At the HSE level, a (001) film of Ni8Ga2Sb (about 11 Å thick (on the ordered crystal's own axes), with Ru for the outermost Ni) (remark: doubtful) shows a workfunction of 4.21 eV.

According to HSE06+D3, a two-dimensional structure of monoclinic ordered SnS₀.₄Se₁.₆ in C2/m, monoclinic (2 layers) has a mean nearest-neighbour (NN) spacing of 2.645 Å, a separation of the outermost nuclei along the surface normal of 9.531 Å and a mean interlayer d-spacing of 6.333 Å.

At the HISS level, rhombohedral LaZnPS in R3̄m, rhombohedral shows a calculated energy gap of 1.23 eV.

According to GGA-PBEsol, tetragonal ScPd₇P₂ in I4/mmm, tetragonal has a density of states within about 0.4 eV of the Fermi energy of 0.364 states/eV per atom.

At the r²SCAN level, phosphorus-site arsenic (next to 3 Ir and 6 Mg) in hexagonal MgIrP in P6̄2m, hexagonal (16.7% As) shows a lattice parameter a of 6.406 Å, a lattice parameter c of 3.749 Å, a mean distance between the dopant and its 9 nearest neighbours of 2.657 Å and a lattice volume change on a per-atom basis of 1.580 %.

According to GGA-PBEsol, the (101) face of tetragonal MoRu₃Si₂ in P4/mmm, tetragonal (11.0 Å film) has a density of states within about 0.2 eV of the Fermi energy of 0.623 states/eV per atom.

At the PBEsol+DMFT level, LaPd2O4 in I41/a shows a long-time d-shell moment in the paramagnet (maximum over sites) of 0.091 μ_B and a maximum instantaneous local moment of a d shell of 1.043 μ_B.

According to HSE, the (010) surface of IrAsTe in Pca21 (12.3 Å film) has an E_vac − E_VBM of 5.32 eV.